Simulation summary

Q: What does r²SCAN give for ordered Ag$_2$Te$_{0.5}$Se$_{0.5}$ (space group C2/c, No. 15)?
A: The abs. cross section per particle volume (small sphere in water, 400–700 nm) is 9.6 μm²/μm³ and the abs. cross section per particle volume (small sphere in water, 700–1350 nm) is 3.3 μm²/μm³.

Q: What does r²SCAN give for ordered BaMg$_{0.5}$Zn$_{3.5}$ (space group P$\bar{4}$m2, No. 115)?
A: The abs. cross section per particle volume (small sphere in water, 400–700 nm) is 21 μm²/μm³ and the abs. cross section per particle volume (small sphere in water, 700–1350 nm) is 5.0 μm²/μm³.

Q: What does r²SCAN give for TiNi$_9$Si$_2$ (space group P4/mmm, No. 123)?
A: The abs. cross section per particle volume (small sphere in water, 400–700 nm) is 13 μm²/μm³ and the abs. cross section per particle volume (small sphere in water, 700–1350 nm) is 2.5 μm²/μm³.

Task: estimate the r²SCAN+rVV10 result for La$_8$GeSe$_4$S$_3$ (space group R$\bar{3}$m, No. 166).
Answer: abs. cross section per particle volume (small sphere in water, 400–700 nm) 22 μm²/μm³ and abs. cross section per particle volume (small sphere in water, 700–1350 nm) 22 μm²/μm³

Task: estimate the r²SCAN+rVV10 result for LaCu$_2$Sb$_2$O$_4$Te$_2$ (space group I4/mmm, No. 139).
Answer: abs. cross section per particle volume (small sphere in water, 400–700 nm) 12 μm²/μm³ and abs. cross section per particle volume (small sphere in water, 700–1350 nm) 10 μm²/μm³

Task: estimate the r²SCAN result for BaCaAgZn (space group F-43m).
Answer: abs. cross section per particle volume (small sphere in water, 400–700 nm) 30 μm²/μm³ and abs. cross section per particle volume (small sphere in water, 700–1350 nm) 9.9 μm²/μm³

Q: What does r²SCAN give for Sc$_2$Ge (space group Pnma, No. 62)?
A: The abs. cross section per particle volume (small sphere in water, 400–700 nm) is 15 μm²/μm³ and the abs. cross section per particle volume (small sphere in water, 700–1350 nm) is 5.2 μm²/μm³.

Q: What does r²SCAN give for Hf4InSnB2 (space group P-6m2)?
A: The abs. cross section per particle volume (small sphere in water, 400–700 nm) is 16 μm²/μm³ and the abs. cross section per particle volume (small sphere in water, 700–1350 nm) is 5.9 μm²/μm³.

Task: estimate the r²SCAN+rVV10 result for La$_3$RhTe$_2$ (space group I4/mmm, No. 139).
Answer: abs. cross section per particle volume (small sphere in water, 400–700 nm) 7.4 μm²/μm³ and abs. cross section per particle volume (small sphere in water, 700–1350 nm) 10 μm²/μm³

Task: estimate the r²SCAN result for BaCu$_4$As$_2$ (space group Cmmm, No. 65).
Answer: abs. cross section per particle volume (small sphere in water, 400–700 nm) 16 μm²/μm³ and abs. cross section per particle volume (small sphere in water, 700–1350 nm) 13 μm²/μm³

Task: estimate the r²SCAN result for Y$_3$NiGa$_3$Ge$_2$ (space group P$\bar{6}$2m, No. 189).
Answer: abs. cross section per particle volume (small sphere in water, 400–700 nm) 11 μm²/μm³ and abs. cross section per particle volume (small sphere in water, 700–1350 nm) 4.3 μm²/μm³

Q: What does r²SCAN give for HfAgZn$_{11}$ (space group C2/m, No. 12)?
A: The abs. cross section per particle volume (small sphere in water, 400–700 nm) is 9.8 μm²/μm³ and the abs. cross section per particle volume (small sphere in water, 700–1350 nm) is 4.5 μm²/μm³.

Q: What does r²SCAN give for Rh$_4$Pt$_2$In$_2$B (space group I4/mmm, No. 139)?
A: The abs. cross section per particle volume (small sphere in water, 400–700 nm) is 15 μm²/μm³ and the abs. cross section per particle volume (small sphere in water, 700–1350 nm) is 4.0 μm²/μm³.

Task: estimate the r²SCAN result for YRhGa$_3$Ge (space group I4mm, No. 107).
Answer: abs. cross section per particle volume (small sphere in water, 400–700 nm) 14 μm²/μm³ and abs. cross section per particle volume (small sphere in water, 700–1350 nm) 5.2 μm²/μm³

Task: estimate the r²SCAN result for CaLaRu$_2$Si$_4$ (space group Pm, No. 6).
Answer: abs. cross section per particle volume (small sphere in water, 400–700 nm) 14 μm²/μm³ and abs. cross section per particle volume (small sphere in water, 700–1350 nm) 7.6 μm²/μm³

Q: What does r²SCAN give for YNi$_4$P$_2$ (space group R$\bar{3}$m, No. 166)?
A: The abs. cross section per particle volume (small sphere in water, 400–700 nm) is 23 μm²/μm³ and the abs. cross section per particle volume (small sphere in water, 700–1350 nm) is 6.8 μm²/μm³.

Q: What does r²SCAN+U give for quadruple perovskite TmCu3Mn4O12?
A: The abs. cross section per particle volume (small sphere in water, 400–700 nm) is 7.5 μm²/μm³ and the abs. cross section per particle volume (small sphere in water, 700–1350 nm) is 3.3 μm²/μm³.

Task: estimate the r²SCAN result for Zr$_2$CuIn (space group P4/mmm, No. 123).
Answer: abs. cross section per particle volume (small sphere in water, 400–700 nm) 18 μm²/μm³ and abs. cross section per particle volume (small sphere in water, 700–1350 nm) 5.3 μm²/μm³

Q: What does r²SCAN give for Ta$_5$B$_2$P (space group I4/mcm, No. 140)?
A: The abs. cross section per particle volume (small sphere in water, 400–700 nm) is 13 μm²/μm³ and the abs. cross section per particle volume (small sphere in water, 700–1350 nm) is 4.6 μm²/μm³.

Task: estimate the r²SCAN result for IrPd$_3$Pt$_4$ (space group I4/mmm, No. 139).
Answer: abs. cross section per particle volume (small sphere in water, 400–700 nm) 10 μm²/μm³ and abs. cross section per particle volume (small sphere in water, 700–1350 nm) 1.8 μm²/μm³

Task: estimate the r²SCAN result for Mg12In3Sn (space group P4/mmm).
Answer: abs. cross section per particle volume (small sphere in water, 400–700 nm) 8.0 μm²/μm³ and abs. cross section per particle volume (small sphere in water, 700–1350 nm) 2.3 μm²/μm³

Task: estimate the r²SCAN result for ZrNb$_{14}$W (space group Cmmm, No. 65).
Answer: abs. cross section per particle volume (small sphere in water, 400–700 nm) 13 μm²/μm³ and abs. cross section per particle volume (small sphere in water, 700–1350 nm) 4.4 μm²/μm³

Q: What does r²SCAN give for BaSrZrNbO6 (space group F-43m)?
A: The abs. cross section per particle volume (small sphere in water, 400–700 nm) is 2.6 μm²/μm³ and the abs. cross section per particle volume (small sphere in water, 700–1350 nm) is 34 μm²/μm³.

Task: estimate the r²SCAN result for ordered ScGa$_{0.5}$Al$_{1.5}$ (space group Pmm2, No. 25).
Answer: abs. cross section per particle volume (small sphere in water, 400–700 nm) 13 μm²/μm³ and abs. cross section per particle volume (small sphere in water, 700–1350 nm) 4.8 μm²/μm³